Simulation summary

## Si(110) covered with hydrogen except at the reacting site, band of the antisymmetric deformation of GeH3 bonded to Ge (2 modes per cell) at the reacting site after the step GeH4(g) → GeH3* + H* (at two bonded surface atoms (bare Ge and bare Ge)), A$_{cell}$ = 1.3 nm²
r²SCAN+rVV10 results
remark: the product may have lower forms
harmonic freq. (intensity-weighted avg.): 876 1/cm
harmonic wavenumber ν̃ of the deuterated analogue (D instead of H): 623 1/cm

## 4H-SiC in P63mc, B on Si's site next to Mg on Si's site, 4H polytype, charge 0, C1 symmetry, local vibrational mode: the 2nd highest of 3, in a phonon gap
PBEsol at r²SCAN's lattice results
remark: its lab check passed, but had no case like this; the ground state's spin is unsure
harmonic frequency ω: 691 1/cm

## amorphous InGaZnO4 with 6.9 OH per nm², band of the antisymmetric N-C stretch of CH2 bonded to C and N (mixed with the rock of CH3 bonded to C; one mode per cell) at the reacting site before the step O-H* + O-SiH2(NEt2)* → (O)2SiH2* + HNEt2 (earlier: SiH2(NEt2)2 binds at O-H and loses NEt2 as HNEt2), 1.2 nm² cell
GGA-PBEsol results
remark: such values missed their lab check in r2SCAN+rVV10; one small patch, and a learned potential made the glass
harmonic frequency ω: 1165 1/cm

## bare Ru(0001), band of the bend of CH bonded to two C and Co (mixed with the skeletal bend at CH bonded to two C and Co; the 6th highest in wavenumber of 6 such; 5 modes per cell) at the reacting site after the step CoCp(CO)2 → Co(C5H5)(CO)* + CO*, 1.0 nm² cell
rev-vdW-DF2 results
remark: such values missed their lab check in r2SCAN+rVV10; the product may have lower forms
harmonic freq. (intensity-weighted avg.): 813 1/cm

## α-cristobalite SiO2(101) with 4.9 single silanols per nm², band of the Si-O stretch of OH bonded to Si (mixed with the motion of the slab's own bonds; the higher in wavenumber of 2 such; 2 modes per cell) at the reacting site before the step O-HfCl3* + N2H4 → O-HfCl2(NHNH2)* + HCl (earlier: HfCl4 binds at O-H and loses Cl as HCl), 1.6 nm² cell
GGA-PBEsol results
remark: such values missed their lab check in r2SCAN+rVV10
harmonic freq. (intensity-weighted avg.): 970 1/cm

## pristine Al(111), band of the umbrella of CH3 bonded to Si (3 modes per cell) at the reacting site after the step SiMe3(NMe2) → SiMe3* + NMe2*, A$_{cell}$ = 1.1 nm²
r²SCAN+rVV10 results
remark: such values missed their lab check in r2SCAN+rVV10; the product may have lower forms
harmonic freq. (intensity-weighted avg.): 1245 1/cm
harmonic wavenumber ν̃ of the deuterated analogue (D instead of H): 977 1/cm

## (0001)-oriented β-Si$_{3}$N$_{4}$ with 6.0 OH and 6.0 NH surface species per nm², gain peak (mostly the bend of NH bonded to two Si) in the infrared difference spectrum (after less before, reacting groups only, field normal to the surface, 20 cm-1 line width) of the step O-H* + SiMe3(NMe2) → O-SiMe3* + HNMe2, A$_{cell}$ = 1.5 nm²
r²SCAN+rVV10 results
remark: such values missed their lab check in r2SCAN+rVV10; the product may have lower forms
harmonic frequency ω: 1181 1/cm

## monoclinic O$_{2}$Zr in P2$_{1}$/c, #14, Ga–C defect pair (Ga$_\text{Zr}$–C$_\text{O}$), charge +3, at a 3-fold site of O, C1 symmetry, local vibrational mode: the 3rd highest of 3, mainly a stretch of Ga-C
PBEsol at r²SCAN's lattice results
remark: its lab check passed, but had no case like this; may lie within the host's longitudinal optical band
harmonic frequency ω: 804 1/cm

## theta-Al2O3 in C2/m, Mg on Al's site next to Si on Al's site, charge 0, C1 symmetry, local vibrational mode: the only one, mainly a stretch of O-Si
PBEsol at r²SCAN's lattice results
remark: its lab check passed, but had no case like this; may lie within the host's longitudinal optical band
harmonic frequency ω: 980 1/cm

## OH-terminated monoclinic HfO$_{2}$(001) (7.6 bridging OH nm⁻²), band of the antisymmetric Hf-O stretch of O bonded to two Hf and Mo (mixed with the Hf-O stretch of O bonded to two Hf and Mo; antisymmetric Mo-O stretch of O bonded to two Hf and Mo; the lower in wavenumber of 2 such; one mode per cell) at the reacting site after the step O-H* + O-MoO2Cl* → (O)2MoO2* + HCl (earlier: MoO2Cl2 binds at O-H and loses Cl as HCl), A$_{cell}$ = 1.1 nm²
GGA-PBEsol results
remark: such values missed their lab check in r2SCAN+rVV10; the product may have lower forms; less sure, as it couples to atoms that were held
harmonic frequency ω: 548 1/cm

## zinc-blende AsGa, interstitial O, charge -2, Td symmetry, local vibrational mode: the only one, 3-fold degenerate
r²SCAN results
harmonic frequency ω: 394 1/cm
harmonic mode frequency ω (64-site supercell, Brillouin zone sampled at one point): 402 1/cm
harmonic frequency ω with the defect oxygen atom labeled as ¹⁸O instead of ¹⁶O: 374 1/cm

## 2×1-reconstructed (100) face of germanium with each row consisting of identically oriented OH–Ge–Ge–H dimers, band of the rock of CH3 bonded to C (mixed with the rock of CH3 bonded to N; C-C stretch of CH3 bonded to C; the higher in wavenumber of 2 such; 4 modes per cell) at the reacting site after the step O-H* + Hf(NEtMe)4 → O-Hf(NEtMe)3* + HNEtMe, A$_{cell}$ = 1.3 nm²
rev-vdW-DF2 results
remark: the product may have lower forms
harmonic freq. (intensity-weighted avg.): 1050 1/cm

## ZB InP, H–P defect pair (H$_\text{i}$–P$_\text{In}$), charge +1, C3v symmetry, local vibrational mode: the highest of 9 found about its light atoms, mainly a stretch of P-H
RPBE at r²SCAN's lattice results
remark: further local modes may be missing
harmonic mode frequency ω (64-site supercell, Brillouin zone sampled at one point): 2232 1/cm

## Si0.5Ge0.5(100)-(2×1), with one H on each dimer atom, band of the symmetric C-H stretch of CH3 bonded to N (2 modes per cell) at the reacting site after the step Si-H* + Hf(NEtMe)4 → Si-Hf(NEtMe)3* + HNEtMe, 1.2 nm² cell
GGA-PBEsol results
remark: one random arrangement of the alloy; the product may have lower forms
harmonic freq. (intensity-weighted avg.): 2851 1/cm

## bare Rh(111), band of the in-plane vibration of H bonded to three Rh (the higher in wavenumber of 2 such; one mode per cell) at the reacting site before the step OMe* + H* → MeOH (earlier: MeOH dissociates at a bond to H), 1.0 nm² cell
r²SCAN+rVV10 results
remark: such values missed their lab check in r2SCAN+rVV10
harmonic frequency ω: 844 1/cm
harmonic wavenumber ν̃ of the deuterated analogue (D instead of H): 598 1/cm

## pristine Mo(110), band of the umbrella of CH3 bonded to Ga (one mode per cell) at the reacting site after the step GaMe3 → GaMe2* + Me*, A$_{cell}$ = 1.1 nm²
GGA-PBEsol results
remark: such values missed their lab check in r2SCAN+rVV10; the product may have lower forms
harmonic frequency ω: 1133 1/cm